First-principles data

Compound & Symmetry & Case & Functional & Lattice parameter a [Å] & c lattice constant [Å] & D_calc [g cm⁻³] & ⟨d_NN⟩ [Å] & d_min(Sc–first shell) [Å] & Maximum distance from Sc to its first-shell neighbors [Å] \\
\hline
Mg4Sc5Ni & P4/mmm & +1% uniaxial strain along [001] & r²SCAN & 3.211 & 21.27 & 2.883 & 3.056 & 2.720 & 3.268 \\